DFT results

Q: What does PBEsol + Landauer transport give for the Σ11 (113)[1-10] symmetric tilt grain boundary in bcc Mo (remark: the same calculation in r2SCAN missed its lab check)?
A: The specific resistance is 0.815 fΩ m², the mean electron reflection probability is 50.6 % and the area-normalised Landauer conductance, G/A is 0.6213 ×10¹⁵ S/m².

Q: What does CCSD(T)//ωB97X-D3(BJ) give for H⁺ fragment ion production via e⁻ + CHF₂CH₂ → CHF₂CH + H⁺ + 2e⁻ in the gas phase (parent molecule: 2,2-difluoroethyl radical) (remark: not checked against measurements)?
A: The thermochemical threshold at 0 K is 18.32 eV.

Q: What does HSE06 ΔSCF on r²SCAN geometries give for an In atom (with a share of the trapped electrons; neighbours O at 2.16, 2.24, 2.26 and 2.28 Å; nearest metal In at 2.76 Å; 5.26 Å from the defect) at interstitial H (charge -1; as a hydroxyl; nearest metals Zn at 2.5 Å, In at 2.6 Å, In at 2.6 Å, In at 3.0 Å and In at 3.3 Å) in amorphous In-Ga-Zn-O (In:Ga:Zn = 10:1:1) (remark: not checked against measurements; a learned potential made the glass; it may ionize in a larger cell; metals trap two of the electrons, and in HSE06 such forms are almost never as stable as charge +1; without the cell's charged background, about 0.2 eV higher per unit of positive charge)?
A: The In 3d core-level binding energy shift relative to the In average in the defect-free film is -0.41 eV.

Task: estimate the PBEsol ΔSCF on r²SCAN+rVV10 geometries result for a Cl atom (in Cl4HOSi2; bonded to Si; one of 4 alike) of the adsorbed product of the step O-Si(SiCl3)Cl2* + H2O → O-Si(SiCl3)Cl(OH)* + HCl (earlier: Si2Cl6 binds at O-H and loses Cl as HCl; SiCl3 = trichlorosilyl) on α-cristobalite SiO₂(101) with 4.9 Q³ silanols/nm² (adsorption density 0.61 nm⁻²) (remark: not checked against measurements; the product may have lower forms).
Answer: Cl 2p3/2 core-level shift (CLS) from the line of Cl bound to Si in gas-phase Si₂Cl₆ -0.39 eV

Task: estimate the r2SCAN result for an O atom (bonded to 2 In and 1 Zn; 2.81 Å from the defect) at an O vacancy holding one H (charge -1; as H on metal; the missing O was bonded to 1 In, 1 Ga and 2 Zn; nearest metals Ga at 1.7 Å, Zn at 2.0 Å, Zn at 2.4 Å, In at 3.1 Å and Ga at 3.2 Å) in am-InGaZnO₄ (remark: such values missed their lab check; a learned potential made the glass; it may ionize in a larger cell; metals trap two of the electrons, and in HSE06 such forms are almost never as stable as charge +1; the sign means little, as η is near 1).
Answer: ¹⁷O quadrupolar coupling constant C_Q 5.35 MHz and quadrupolar asymmetry 0.98

Q: What does HSE06-D3(BJ)//r²SCAN+rVV10 give for the reaction PH3 → PH2* + H* on dimerized Ge(100)-(2×1) surface saturated with one H atom per dimer atom (A = 1.28 nm² per cell) (remark: not checked against measurements)?
A: The reaction energy with the products still adsorbed, referenced to the separated reactants is -0.27 eV.

Task: estimate the ωB97M-V/SMD//B3LYP-D4 result for the third transition state in the aqueous cleavage of the Si-Si bond of SiH2(OH)-SiH2OH (a cluster model of silicon) by OH⁻ (3 further explicit waters, etchant at 1 mol/L, associative path; at this point: H transfer).
Answer: charge of the central Si in Knizia's intrinsic atomic orbital scheme 1.36 e and IAO charge q(Si) of the leaving atom 0.39 e

Task: estimate the ωB97M-V//ωB97X-D3(BJ) result for the gas-phase dissociation ZrCp(NMe2)3⁻ → Zr(NMe2)3 + Cp⁻ (remark: not checked against measurements; the ion is at best metastable).
Answer: dissociation energy at 0 K 2.23 eV

Q: What does ωB97M-V//ωB97X-D3(BJ) give for the gas-phase dissociation TaCl4(OSiMe3) → TaCl4 + OSiMe3 (remark: not checked against measurements)?
A: The dissociation energy at 0 K is 4.84 eV.

Task: estimate the optB88-vdW//rev-vdW-DF2 result for SiOC(CH3)(CHC(CH3)(O)) adsorbed on Ni/Si-terminated NiSi(010) (axes b < a < c) (remark: the same calculation in rev-vdW-DF2 missed its lab check; some starts fell apart, so it may be short-lived).
Answer: E_f (vs. CH₄(g), H₂O(g), SiH₄(g), H₂(g)) 2.45 eV

Task: estimate the r²SCAN+rVV10 result for H₂O adsorbed on single-layer MoSe₂ without a substrate (molecular adsorbate, areal density 0.66 nm⁻²).
Answer: Bader net charge on the adsorbed molecule or its fragments -0.01 e and vacuum level shift upon adsorption 0.21 eV

Task: estimate the r²SCAN+rVV10 result for cubic zinc-blende GaN with 12.5% of the cations substituted by Zn and 12.5% by Ti (fully relaxed Ga₃₆Zn₆Ti₆N₄₈ supercell, one special quasi-random structure) (remark: not checked against measurements).
Answer: total energy relative to the wurtzite structure -9.8 meV per formula unit